First-principles data

crystal  space group  system  functional  remark  result
the reaction CO2* → CO* + O* on Ru/Si-terminated CsCl-type RuSi(110) precovered with 6.2 CO per nm²  -  0.97 nm² cell  rev-vdW-DF2  not checked against measurements  reaction energy for separately adsorbed reactants and products -0.79 eV
Zr impurity at the (101̄3) symmetric tilt boundary with [12̄10] tilt axis in hexagonal close-packed Ru  -  one segregated atom for every 0.67 nm² of boundary  r2SCAN meta-GGA  this method missed its lab check  impurity segregation energy from substitutional solution in bulk ruthenium, energetically most favourable site (negative if bound) -0.98 eV
a-GaZnO (Ga:Zn = 5:1)  -  Ga atom (bonded to 4 O; 3.55 Å from the defect) at an O vacancy holding one H (charge -1; as H on metal; the missing O was bonded to 3 Ga; nearest metals Ga at 1.6 Å, Ga at 1.7 Å, Ga at 2.1 Å, Ga at 3.2 Å and Ga at 3.6 Å)  r2SCAN meta-GGA  such values missed their lab check; a learned potential made the glass; metals trap two of the electrons  ⁷¹Ga QCC (C_Q) 17.4 MHz; quadrupolar asymmetry 0.84
4H-SiC  P63mc  Zn on Si's site, on the hexagonal site of Si, net spin 1 μB at charge -1 and 0 μB at charge -2  r2SCAN meta-GGA  from an extrapolated curve; such barriers missed their lab check, and real ones can be far lower  classical thermal barrier for hole capture from the 1D configuration-coordinate model, starting charge state -2 1.08 eV
Co atom dissolved interstitially in amorphous SrTiO₃  -  net charge 0, mean of the cells  r2SCAN meta-GGA  a learned potential made the glass  Q_Bader(Co) at the initial minimum of the migration path 0.54 e; net spin moment at the initial site of the migration path 1 μ_B; minimum Co–neighbour separation at the beginning of the migration path 1.90 Å; strain energy of the glass in the initial state of migration 1.56 eV
baddeleyite-type hafnium(IV) oxide  -  substitutional Te on the O site (Te_O), charge -1, spin 1/2, on the O site with 3 Hf at a mean 2.08 Å, about C1 symmetry, nucleus: O with 3 Hf at 2.05 to 2.24 Å, 2.24 Å from the atom with the most spin  HSE06 hybrid DFT  -  ¹⁷O hyperfine coupling (A_xx + A_yy + A_zz)/3 -2.01 MHz; anisotropic ¹⁷O hyperfine coupling constant b (A∥ = a + 2b) -2.26 MHz; ¹⁷O quadrupolar coupling constant C_Q 1.99 MHz; η_EFG 0.85; spin-up minus spin-down electron count in the atom's Voronoi cell 0.046 electrons; atomic p spin population ρ_p (PAW sphere) 0.002 electrons
AlN(10-10), with one OH on each top Al and one H on each top N  -  band of the Hf-Cl stretch of Cl bonded to Hf (2 modes per cell) at the reacting site after the step O-H* + HfCl4 → O-HfCl3* + HCl, 0.9 nm² cell  r2SCAN+rVV10  the product may have lower forms; less sure, as it couples to atoms that were held  harmonic frequency ω of the band's lowest-frequency mode 321 cm^-1; maximum harmonic wavenumber among the band's modes 355 cm^-1; harmonic vibrational wavenumber for light polarised along the surface normal 355 cm^-1; harmonic IR band position for light polarized parallel to the surface 331 cm^-1
alpha-quartz SiO2  P3221  P on Si's site next to Sn on Si's site, charge 0, spin 1/2, about C1 symmetry, nucleus: Sn with 4 O at 1.96 to 2.17 Å, part of the defect and with the most spin  r2SCAN on HSE06 geometries  -  spin-up minus spin-down electron count in the atom's Voronoi cell 0.471 electrons
Al₀.₂₅Ga₀.₇₅N grown pseudomorphically on GaN(0001)  -  Ga atom (bonded to 1 H at 1.82 Å and 4 N at 1.97 to 2.03 Å; bonded to the added H; 1.6 Å into the GaN from the interface at the N face (000-1) of GaN) at interstitial H (charge -1; 2.3 Å into the GaN from the interface at the N face (000-1) of GaN) in a stack  PBEsol ΔSCF on HSE06 geometries  atoms' shifts narrowly missed their lab check; one small model of the interface; the alloy is an ordered stand-in  Ga 2p XPS peak shift towards higher binding energy from the mean peak position inside defect-free GaN -0.70 eV; initial-state component of the Ga 2p binding-energy shift, referenced to the average peak position inside the pristine GaN -0.69 eV; Ga 2p core-level shift due to final-state screening, measured from the interior average of the GaN with the defect absent -0.01 eV
a-GaZnO (Ga:Zn = 1:2)  -  O atom (bonded to 4 Zn; 2.61 Å from the defect) at an O vacancy holding two H (charge +2; as one H on metal and a hydroxyl; the missing O was bonded to 4 Zn; nearest metals Zn at 1.8 Å, Zn at 1.9 Å, Zn at 2.1 Å, Zn at 2.4 Å and Zn at 3.4 Å)  HSE06 on r2SCAN geometries  such values missed their lab check; a learned potential made the glass  nuclear quadrupole coupling constant C_Q of ¹⁷O -3.13 MHz
reaction Rh(C2H4)2(acac)* → Rh(CH3C(O)CHC(CH2)O)(C2H4)2* + H* on Rh(111) precovered with 1.3 acac per nm²  -  1.57 nm² cell, acac: acetylacetonate  harmonic transition-state theory on RPBE//rev-vdW-DF2  any barrier to entering the layer is left out; may be too fast, as any rise to the separated fragments isn't counted  decadic logarithm of the reactive sticking coefficient at 300 °C in the absence of blocking by the layer -21.3
amorphous In-Ga-Zn-O (In:Ga:Zn = 4:1:1)  -  O atom (bonded to 2 In and 2 Zn; 3.24 Å from the defect) at interstitial H (charge +1; as a hydroxyl; nearest metals In at 2.6 Å, In at 2.7 Å, In at 2.7 Å, In at 3.0 Å and In at 3.1 Å)  HSE06 on r2SCAN geometries  such values missed their lab check; a learned potential made the glass  nuclear quadrupole coupling constant C_Q of ¹⁷O 2.41 MHz
MFM capacitor at 0 V (ferroelectric: tetragonal P4mm PbZr₀.₅Ti₀.₅O₃ (001), both electrodes: V (001))  -  17 cation planes thick, ending in PbO, ordered alloy, bcc V strained to fit the film, single domain  spin-polarized r2SCAN+rVV10 on geometries relaxed without spin  the same calculation in HSE06 missed its lab check; the electrode is strained by up to 5.3%; an interface reacted  E_C − E_F at the interface that the polarisation points away from 0.92 eV; electron barrier height for polarization directed toward the interface 0.52 eV; hole SBH at the interface on the tail side of the polarization vector 1.89 eV; hole Schottky barrier height with polarization pointing toward the interface 2.29 eV
β-Si₃N₄(0001) with surface densities of 6.0 nm⁻² for NH₂ and 6.0 nm⁻² for NH  -  band of the rock of CH2 bonded to two C (mixed with the rock of CH3 bonded to C; one mode per cell) at the reacting site after the step N-H* + Ru(EtCp)(dmpd) → N-Ru(EtCp)* + Hdmpd (dmpd = 2,4-dimethylpentadienyl), cell covering 1.5 square nanometres  r2SCAN+rVV10  the product may have lower forms  contribution of the assigned motion to the band 33 %
a-InGaO (In:Ga = 1:5)  -  Ga atom (neighbours O at 1.83, 1.83 and 1.88 Å; H at 1.52 Å; nearest metal Ga at 2.78 Å; 1.52 Å from the defect) at interstitial H (charge -1; as H on metal; nearest metals Ga at 1.5 Å, In at 2.3 Å, Ga at 2.3 Å, Ga at 3.5 Å and Ga at 3.5 Å)  HSE06 ΔSCF on r2SCAN geometries  not checked against measurements; a learned potential made the glass; usually not the lowest form at this charge; includes a lasting rearrangement of the glass; without the cell's charged background, about 0.2 eV higher per unit of positive charge  Ga 2p core-level binding energy shift relative to the Ga average in the defect-free film 0.05 eV
reaction AlCl₂F* → AlClF* + Cl* on Al-terminated D023-ZrAl₃(110)  -  -  optB88-vdW//rev-vdW-DF2  the same calculation in rev-vdW-DF2 missed its lab check  forward activation barrier from the adsorbed reactant 0.21 eV; E_a,app (from the gas-phase reactant) -2.09 eV
monoclinic zirconium(IV) oxide  P2₁/c, No. 14  pair made of substitutional Ti on the Zr site and substitutional Ge on the Zr site (Ti_Zr–Ge_Zr), charge +1, spin 1/2, about C1 symmetry, nucleus: O with 1 Ti at 1.91 Å and 2 Zr at 2.11 to 2.14 Å, 2.57 Å from the atom with the most spin  HSE06 hybrid DFT  a lower, rearranged state exists  ¹⁷O hyperfine coupling (A_xx + A_yy + A_zz)/3 -4.47 MHz; anisotropic ¹⁷O hyperfine coupling constant b (A∥ = a + 2b) -3.31 MHz; ¹⁷O quadrupolar coupling constant C_Q -1.65 MHz; η_EFG 0.13; spin-up minus spin-down electron count in the atom's Voronoi cell 0.017 electrons; N_s↑ − N_s↓ in the atom's PAW sphere 0.001 electrons
a parallel bilayer of GaSe in AbbA BccB stacking  -  at -2% biaxial strain, sites lettered from the bottom, anions in capitals  optB86b-vdW  not checked against measurements; sensitive to the choice of valence shells  vertical distance between the nearest atomic planes of adjacent layers 3.250 Å
otherwise H-covered Ge(110)  -  reaction GeH3SiH3(g) → GeH2SiH3* + H* (dissociative adsorption) at two bonded surface atoms (bare Ge and bare Ge), 1.36 nm² cell  RPBE//r2SCAN+rVV10  r2SCAN+rVV10 missed its lab check on barriers  E_a from the adsorbed state 0.74 eV; transition state energy with respect to the isolated reactants 0.96 eV; reverse activation energy 1.76 eV; effective energy barrier (largest climb from any state to any later state on the path) 0.96 eV
short-circuited Pt(111)/wurtzite Al₀.₆₇Sc₀.₃₃N(0001)/Pt(111) capacitor  -  8 cation planes thick, ordered alloy with zigzag chains of the rarer cation, fcc Pt strained to fit the film, abrupt single-domain model, with 1 N removed and 1 O added for each outermost cation at its top interface, polarized toward the top interface, at the interface that the polarization points toward  r2SCAN+rVV10  not checked against measurements  interface distance d from the film's terminal cations to the electrode's first atomic layer 2.10 Å; buckling of the interfacial electrode plane 0.13 Å; net Bader charge on the half of the electrode adjacent to the interface -9.79 e/nm²; mean Bader charge q_Bader of the film's outermost O -1.67 e; Δz_max of the film's O beyond its outermost cations -0.86 Å
tetragonal germanium(IV) oxide  -  substitutional Ir on the Ge site (Ir_Ge), charge state -1  r2SCAN meta-GGA  -  mean Bader charge on 6 O atoms at 2.0 Å from the defect centre -1.21 e; mean Bader charge on 2 Ge atoms at 2.9 Å from the defect centre 2.59 e; mean Bader charge on 4 O atoms at 3.3 Å from the defect centre -1.29 e; mean Bader charge on 3 Ge atoms at 3.4 Å from the defect centre 2.58 e
a single Ag adatom on Ni(111) under 1.5% of biaxial compression  -  -  RPBE  -  minimum adatom–Ni distance in the ground-state adsorption geometry 2.63 Å; adatom z coordinate at its ground-state site, with the clean surface's topmost atom at z = 0 2.19 Å; atoms-in-molecules (AIM) charge at the lowest-energy site 0.07 e; unsigned Hirshfeld spin moment of the adatom in its ground-state adsorption site 0.00 μ_B; energy in the hcp hollow less that in the fcc hollow 0.009 eV
wurtzite GaN  P63mc  As on N's site next to Be on Ga's site, charge 0, spin 1/2, about Cs symmetry, nucleus: Ga with 3 N at 1.92 to 1.93 Å and 1 As at 2.30 Å, 2.3 Å from the atom with the most spin  HSE06 hybrid DFT  the isotropic part lacks core polarization  A_iso(⁶⁹Ga) -38.2 MHz; ⁶⁹Ga anisotropic hyperfine parameter b (A∥ = a + 2b) 5.15 MHz
the reaction AlH2(CH2CHCH2)* → AlH2* + CH2CHCH2* on Al-terminated NiAl(100)  -  -  rev-vdW-DF2  this method missed its lab check; the saddle has no imaginary mode on a rigid slab; the barrier may be too low, as DFT didn't follow the whole path  forward activation barrier from the adsorbed reactant 0.24 eV; E_a,app (from the gas-phase reactant) -3.04 eV
carbon substituting for oxygen together with added hydrogen near the amorphous HfO₂/amorphous InGa₃Zn₂O₈ interface  -  z = 0.1 Å into amorphous HfO₂, with z = 0 at interface 1  TASK  one site in one model; a metastable level in HSE06; the glass itself may hold the carrier; the same calculation in HSE06 missed its lab check  0/-1 trap level above the valence band edge of amorphous InGa₃Zn₂O₈ 2.14 eV
Zn-Si codoped zincblende Al₀.₇₅Sc₀.₂₅N with 4.17% and 4.17% of the cations replaced, respectively  -  zero pressure, one Al₃₂Sc₁₂Si₂Zn₂N₄₈ SQS  HSE06 on r2SCAN+rVV10 geometries  not checked against measurements  E_VBM − E_VBM(wurtzite), aligned at the anions 0.24 eV; CBM offset from the wurtzite phase with alignment at the anions -0.61 eV
amorphous In-Ga-Zn-O (In:Ga:Zn = 1:3:2)  -  O atom (bonded to 1 In and 2 Ga; 2.79 Å from the defect) at an O vacancy holding one H (charge -1; as H on metal; the missing O was bonded to 2 Ga and 2 Zn; nearest metals Ga at 1.8 Å, Zn at 2.2 Å, Ga at 2.4 Å, Zn at 3.3 Å and Ga at 3.6 Å)  HSE06 on r2SCAN geometries  such values missed their lab check; a learned potential made the glass; metals trap two of the electrons, and in HSE06 such forms are almost never as stable as charge +1  nuclear quadrupole coupling constant C_Q of ¹⁷O 5.11 MHz
gaseous Si(iBu)Cl3  -  name: trichloro(isobutyl)silane  G0W0@ωB97X-D3(BJ)//ωB97X-D3(BJ)  -  vertical ionization energy from occupied level 13 (counted from the HOMO, degenerate levels as one) 15.6 eV; vertical ionization energy from occupied level 14 (counted from the HOMO, degenerate levels as one) 16.3 eV; vertical ionization energy from occupied level 15 (counted from the HOMO, degenerate levels as one) 17.5 eV; vertical ionization energy from occupied level 16 (counted from the HOMO, degenerate levels as one) 19.3 eV
amorphous In-Ga-Zn oxide (In:Ga:Zn = 2:3:1)  -  In atom (bonded to 6 O; 3.62 Å from the defect) at interstitial H (charge -1; as a hydroxyl; nearest metals Zn at 2.4 Å, In at 2.5 Å, In at 2.5 Å, Ga at 2.7 Å and Ga at 2.7 Å)  LAK on r2SCAN geometries  such values missed their lab check, which had only other elements; a learned potential made the glass; metals trap two of the electrons, and in HSE06 such forms are almost never as stable as charge +1; the sign means little, as η is near 1  ¹¹⁵In quadrupolar coupling constant C_Q 104 MHz
periodic (001) heterostructure of alternating SrTiO₃ and CaTiO₃ perovskite layers  -  3 and 1 cation planes in turn, stress-free, space group Pmc21  HSE06 on r2SCAN+rVV10 geometries  not checked against measurements  computed band-gap energy 3.5 eV
MFM capacitor at 0 V (ferroelectric: tetragonal P4mm KNbO₃ (001), both electrodes: Rh (001))  -  16-cation-plane film, NbO₂-terminated at the bottom and KO-terminated at the top, Rh (fcc) strained to the film in-plane lattice, sharp interfaces, single domain, polarization up, toward the top electrode  LDA on r2SCAN+rVV10 geometries  the same calculation in HSE06 missed its lab check; sensitive to the k-mesh; a band edge is near the Fermi level in r2SCAN+rVV10, so carriers may spill into the film  E_C − E_F at the interface that the polarisation points away from 0.04 eV; electron barrier height for polarization directed toward the interface -0.11 eV; hole SBH at the interface on the tail side of the polarization vector 1.49 eV; hole Schottky barrier height with polarization pointing toward the interface 1.63 eV
amorphous InGaZnO4 with 6.9 OH per nm²  -  C atom (in C8H19N2Ta; bonded to 3 H and C; one of 5 alike) of the adsorbed product of the step O-H* + O-Ta(NtBu)(NEt2)2* → (O)2Ta(NtBu)(NEt2)* + HNEt2 (earlier: Ta(NtBu)(NEt2)3 binds at O-H and loses NEt2 as HNEt2), coverage 0.86 per nm²  HSE06 ΔSCF on r2SCAN+rVV10 geometries  not checked against measurements; one small patch, and a learned potential made the glass; the surface is metastable, as it has a lower form; the product may have lower forms  core-level C 1s binding-energy shift (relative to C bonded to 3 H and C in gaseous Ta(NtBu)(NEt2)3, C-C 1.53 Å) -0.78 eV